Calculated properties

amorphous HfO2 with 6.7 OH per nm², reaction AlMe3 → AlMe2* + Me* (AlMe3 = trimethylaluminium), 1.19 nm² cell, gas at 10 Pa / transition-state theory on HSE06-D3(BJ)//r²SCAN+rVV10 (remark: r2SCAN+rVV10 missed its lab check on sticking probabilities; one patch of a glass that a learned potential made; with estimated vibrations) / log10 of the rate constant of the reaction from the adsorbed state in s⁻¹ (250 °C): 6.0
bare (110) face of molybdenum, reaction MoCl5 → MoCl5* (between the inhibitors) at a full inhibitor layer of pivalic acid (bound by tBuCOOH → C5H9O* + O* + ½ H2; 2.6 per nm²), 1.54 nm² surface unit cell, gas-phase pressure of 10 Pa / transition-state theory on rev-vdW-DF2//r²SCAN+rVV10 (remark: not checked against measurements; from a constrained structure, not a true saddle; the adsorbed precursor is ionized, so this holds only at about one per cell; the top may be a constrained point on the way into the layer; with estimated vibrations) / log10 of the rate constant of the reaction from the adsorbed state in s⁻¹ (400 °C): 8.5
a-SiO2 (4.1 OH/nm²), reaction [C5H13O2Si]* + Ru(chd)(CO)3 → [C5H13O2Si]Ru(chd)(CO)2* + CO (Ru(chd)(CO)3 = tricarbonyl(1,3-cyclohexadiene)ruthenium) at a full inhibitor layer of trimethoxy(propyl)silane (bound by Si(nPr)(OMe)3 + H* → SiC5H13O2* + CH4O; 2.8 per nm²), less one molecule per cell,, 1.45 nm² surface unit cell, gas-phase pressure of 10 Pa / transition-state theory on HSE06-D3(BJ)//r²SCAN+rVV10 (remark: not checked against measurements; an unconfirmed saddle; one patch of a glass that a learned potential made; the slab has a lower form; with estimated vibrations) / log10 of the rate constant of the reaction from the adsorbed state in s⁻¹ (250 °C): -5.8
bare (110) face of tungsten, reaction Ru(EtCp)2 → Ru(EtCp)* + EtCp* (Ru(EtCp)2 = bis(ethylcyclopentadienyl)ruthenium) at a full inhibitor layer of butylphosphonic acid (bound by BuPO3H2 → PC4H10O3* + ½ H2; 5.4 per nm²), less one molecule per cell,, 1.48 nm² surface unit cell, gas-phase pressure of 10 Pa / transition-state theory on optB88-vdW//r²SCAN+rVV10 (remark: not checked against measurements; from a constrained structure, not a true saddle; the inhibitors move aside, over an unknown barrier; the reference layer relaxed to a lower form; with estimated vibrations) / log10 of the rate constant of the reaction from the adsorbed state in s⁻¹ (250 °C): -79.2
a-Al2O3 (7.2 OH/nm²), reaction O-H* + MoCl5 → O-MoCl4* + HCl at a full inhibitor layer of butylphosphonic acid (bound by BuPO3H2 + OH* → PC4H10O3* + H2O; 5.4 per nm²), 1.11 nm² surface unit cell, gas-phase pressure of 10 Pa / transition-state theory on optB88-vdW//r²SCAN+rVV10 (remark: not checked against measurements; from a constrained structure, not a true saddle; one patch of a glass that a learned potential made; the reference layer relaxed to a lower form; the slab has a lower form; with estimated vibrations) / log10 of the rate constant of the reaction from the adsorbed state in s⁻¹ (400 °C): -62.9
amorphous Si3N4 with 4.3 NH2 and 4.3 NH per nm², reaction [C2H3O2]* + Ru(C6H6)(chd) → [C2H3O2]Ru(C6H6)* + chd (Ru(C6H6)(chd) = (benzene)(1,3-cyclohexadiene)ruthenium) at a full inhibitor layer of acetic acid (bound by AcOH + NH2* → C2H3O2* + NH3; 4.3 per nm²), less one molecule per cell,, 1.16 nm² cell, gas at 10 Pa / transition-state theory on optB88-vdW//r²SCAN+rVV10 (remark: not checked against measurements; from a constrained structure, not a true saddle; its edge-sharing tetrahedra may be unusually reactive; one patch of a glass that a learned potential made; the slab has a lower form; the true top may be higher; with estimated vibrations) / log10 of the rate constant of the reaction from the adsorbed state in s⁻¹ (250 °C): -13.0
bare Ru(0001), reaction HfI4 → HfI3* + I* at a full inhibitor layer of (dimethylamino)trimethylsilane (bound by SiMe3(NMe2) → SiC5H14N* + ½ H2; 1.9 per nm²), 1.57 nm² cell, gas at 10 Pa / transition-state theory on optB88-vdW//r²SCAN+rVV10 (remark: not checked against measurements; from a constrained structure, not a true saddle; the inhibitors move aside, over an unknown barrier; the top may be a constrained point on the way into the layer; with estimated vibrations) / log10 of the rate constant of the reaction from the adsorbed state in s⁻¹ (250 °C): 12.4 / log10 of the reaction probability per collision (250 °C): -1.3
bare (111) face of copper, reaction HfCp(NMe2)3 → C11H22HfN3* + H* (by C-H scission; HfCp(NMe2)3 = (cyclopentadienyl)tris(dimethylamido)hafnium) at a full inhibitor layer of aniline (bound by aniline → C6H6N* + ½ H2; 5.4 per nm²), 1.48 nm² surface unit cell, gas-phase pressure of 10 Pa / transition-state theory on optB88-vdW//r²SCAN+rVV10 (remark: not checked against measurements; a surface atom is drawn up, over an unknown barrier; from a constrained structure, not a true saddle; with estimated vibrations) / log10 of the rate constant of the reaction from the adsorbed state in s⁻¹ (250 °C): -15.1